DFT results

Zr5Si4 (P4_12_12, #92) was studied in DFT-r2SCAN, where its smallest principal value of the phonon-limited resistivity tensor at 300 K equals 67.38 uOhm cm.
Within DFT-r2SCAN, InMg2B2 (P6_3/mmc, #194) (spin-orbit: if heavy) is found to have a smallest principal value of the phonon-limited resistivity tensor at 300 K of 8.73 uOhm cm, a maximum-to-minimum directional resistivity ratio of 5.09, an electrical resistivity due to phonon scattering at 77 K in the Ziman approximation, using r2SCAN with any correction for spin-orbit interaction of 2.12 uOhm cm, a r2SCAN phonon-limited temperature coefficient of resistivity α at 300 K with any correction for spin-orbit coupling of 0.384 % per K, a Drude momentum relaxation time of electrons at 300 K in r2SCAN, with any spin-orbit coupling correction included of 11.4 fs and a ħω_p (r2SCAN, incl. any SOC correction) of 5.99 eV.
Sc2CBr (R-3m, #166) (spin-orbit: if heavy) was studied in DFT-r2SCAN, where its smallest principal value of the phonon-limited resistivity tensor at 300 K equals 36.13 uOhm cm, its maximum-to-minimum directional resistivity ratio equals 11.77, its electrical resistivity due to phonon scattering at 77 K in the Ziman approximation, using r2SCAN with any correction for spin-orbit interaction equals 3.71 uOhm cm, its r2SCAN phonon-limited temperature coefficient of resistivity α at 300 K with any correction for spin-orbit coupling equals 0.440 % per K, its Drude momentum relaxation time of electrons at 300 K in r2SCAN, with any spin-orbit coupling correction included equals 9.6 fs and its ħω_p (r2SCAN, incl. any SOC correction) equals 3.13 eV.
Within DFT-r2SCAN, Au2Ag3Rb (Cmcm, #63) is found to have a smallest principal value of the phonon-limited resistivity tensor at 300 K of 13.65 uOhm cm.
Al4CuSc (P4/mmm, #123) was studied in DFT-r2SCAN, where its smallest principal value of the phonon-limited resistivity tensor at 300 K equals 8.41 uOhm cm, its maximum-to-minimum directional resistivity ratio equals 2.17, its ρ_ph(77 K) from Ziman's formula with r2SCAN equals 1.11 uOhm cm, its temperature coefficient of resistivity (TCR) due to electron-phonon scattering at 300 K, calculated with r2SCAN equals 0.393 % per K, its Drude momentum relaxation time at T = 300 K calculated with r²SCAN equals 20.7 fs and its intraband plasma energy at the r2SCAN level equals 4.81 eV.
Within DFT-r2SCAN, Cs6SCl (C2/m, #12) is found to have a smallest principal value of the phonon-limited resistivity tensor at 300 K of 19.96 uOhm cm.
Ni2GeSi (P21/m) was studied in DFT-r2SCAN, where its smallest principal value of the phonon-limited resistivity tensor at 300 K equals 9.77 uOhm cm.
Within DFT-r2SCAN, V2TiB2N (Pmmn, #59) (spin-orbit: if heavy) is found to have a smallest principal value of the phonon-limited resistivity tensor at 300 K of 24.26 uOhm cm, a maximum-to-minimum directional resistivity ratio of 2.68, an electrical resistivity due to phonon scattering at 77 K in the Ziman approximation, using r2SCAN with any correction for spin-orbit interaction of 1.61 uOhm cm, a r2SCAN phonon-limited temperature coefficient of resistivity α at 300 K with any correction for spin-orbit coupling of 0.472 % per K, a Drude momentum relaxation time of electrons at 300 K in r2SCAN, with any spin-orbit coupling correction included of 13.5 fs and a ħω_p (r2SCAN, incl. any SOC correction) of 3.38 eV.